Computed values

- LaYPd$_{4}$Sn$_{2}$ [R$\bar{3}$m]: r²SCAN plasma frequency 4.93 eV, root-mean-square Fermi velocity 5.94 ×10⁵ m/s, product of electrical resistivity ρ and carrier mean free path λ 13.4 ×10⁻¹⁶ Ω m², minimum plasma frequency 4.02 eV, max. plasma freq. 5.33 eV, ρλ product along the best axis 12.1 ×10⁻¹⁶ Ω m²
- Ca$_{3}$Ga$_{4}$ [Immm]: r²SCAN unscreened Drude ħω_p 3.53 eV, lowest principal unscreened plasma frequency 2.24 eV, lowest bulk plasmon energy 12.52 eV, plasmonic quality factor −ε$_{1}$/ε$_{2}$ at 633 nm 0.04, solar-weighted absorptance of an optically thick sample 48 %, light transmittance τ$_{v}$ of a 10 nm layer 29 %
- BiAs$_{3}$ [Pmm2]: r2SCAN+rVV10 first-neighbor distance r(As–As) 2.52 Å, closest Bi–As contact distance 2.73 Å
- Tl$_{2}$SnClF$_{5}$ [I4mm]: r2SCAN+rVV10 shifted to the HSE06 gap refractive index n (λ → ∞) 1.77, high-frequency dielectric constant 3.14, refractive index n (λ = 589 nm) 1.81, birefringence in the long-wavelength limit 0.002, birefringence at a wavelength of 589 nm 0.002, reciprocal dispersive power 34
- CaPd$_{6}$Bi [P4/mmm]: r²SCAN average volume of calcium atoms by Bader partitioning 11.3 Å3, average volume of palladium atoms by Bader partitioning 17.8 Å3, average volume of bismuth atoms by Bader partitioning 18.4 Å3
- molybdenum phosphide (MoP) [Pnma]: r²SCAN optical absorption per unit volume of a small spherical particle in water between 400 and 700 nm 12 μm²/μm³, optical absorption per unit volume of a small spherical particle in water between 700 and 1350 nm 3.8 μm²/μm³
- Na$_{2}$CaNpF$_{8}$ [I$\bar{4}$m2]: r2SCAN shifted to the HSE06 gap refractive index n (λ → ∞) 1.48, high-frequency dielectric constant 2.20, refractive index n (λ = 589 nm) 1.49, birefringence in the long-wavelength limit 0.006, birefringence at a wavelength of 589 nm 0.006, reciprocal dispersive power 81
- Rb$_{3}$Fe(PO$_{4}$)$_{2}$ [C2/m]: r2SCAN+U average volume per atom 14.6 Å^3/atom
- NaPr$_{2}$OsO$_{6}$ [P2$_{1}$/c]: r²SCAN mean Os spin magnetic moment including the spin polarization it induces 3 μ_B
- Fe$_{4}$CoGe$_{2}$ [R$\bar{3}$m]: r²SCAN (remark: metallic, and in good metals electrons carry most of the heat) κ$_{e}$ at 300 K (Wiedemann–Franz, PBEsol) 37 W m-1 K-1, Pugh's ratio B/G 2.20, longitudinal elastic wave velocity (v$_{l}$) 5.20 km s⁻¹, transverse sound velocity 2.77 km s⁻¹, average elastic wave velocity v$_{m}$ 3.09 km s⁻¹, θ$_{Debye}$ 400 K, κ$_{L}$,min 1.1 W m-1 K-1
- Ba2CuF6 [C2/m]: r2SCAN+U mean atoms-in-molecules (AIM) charge on Ba 1.73 e, mean atoms-in-molecules (AIM) charge on Cu 1.41 e, mean atoms-in-molecules (AIM) charge on F -0.81 e
- VRuRh4 [Cmmm]: r²SCAN single-crystal elastic constant C11 415 GPa, single-crystal elastic constant C12 202 GPa, single-crystal elastic constant C13 225 GPa, single-crystal elastic constant C22 437 GPa, single-crystal elastic constant C23 204 GPa, single-crystal elastic constant C33 408 GPa
- Li4Zn2SnGe [P-4m2]: HSE calculated SOC-corrected band gap 0.00 eV
- CaBiSbO$_{6}$ [P$\bar{3}$1c]: r²SCAN G-modulus 50.0 GPa, elastic modulus (E) 128 GPa, negative ratio of transverse to axial strain 0.29, crystallographic density D$_{x}$ 6.13 g cm⁻³, K 87.8 GPa, universal anisotropy index A^U 0.72
- Cs3RbHg2Cl8 [P-3m1]: r2SCAN+rVV10 average electron effective mass 0.65 m_0
- MnI3 [C2/m]: HSE calculated VBM–CBM gap 0.00 eV
- ZnMn$_{2}$(PO$_{4}$)$_{2}$·H$_{2}$O [P2$_{1}$/c]: r2SCAN+U Zn 3d PDOS per atom integrated over occupied states 9.9, Zn 3d-band center vs. VBM (occupied states) -5.20 eV, Mn 3d PDOS per atom integrated over occupied states 5.2, Mn 3d-band center vs. VBM (occupied states) -1.97 eV, H 1s PDOS per atom integrated over occupied states 0.4, H 1s-band center vs. VBM (occupied states) -8.23 eV
- Ti$_{2}$Ni$_{9}$Ga [P4/mmm]: r²SCAN volume magnetization μ$_{0M}$ 0.046 T, Fermi-level spin polarization -70 %
- VMnCoIr [Pmmm]: r²SCAN optical absorption per unit volume of a small spherical particle in water between 400 and 700 nm 9.1 μm²/μm³, optical absorption per unit volume of a small spherical particle in water between 700 and 1350 nm 4.3 μm²/μm³
- Sr$_{2}$Pt$_{7}$GaP$_{3}$ [I$\bar{4}$m2]: r²SCAN incompressibility 156 GPa
- V2WRu5 [Pbam]: r²SCAN real part ε$_{1}$ of the complex permittivity for 633 nm light 15, ε″(633 nm) 50
- Gd$_{2}$Cu(SeO$_{3}$)$_{4}$ [P2$_{1}$/c]: r2SCAN+U magnetic moment on the gadolinium atom 6.90 μ_B, magnetic moment on the copper atom -0.70 μ_B
- C$_{8}$H$_{8}$N$_{4}$O$_{2}$S [Cc]: r2SCAN + SOC r²SCAN bandgap including SOC 4.02 eV
- ZrTi2 [Cmcm]: r²SCAN mean atoms-in-molecules (AIM) charge on Zr 0.02 e, mean atoms-in-molecules (AIM) charge on Ti -0.01 e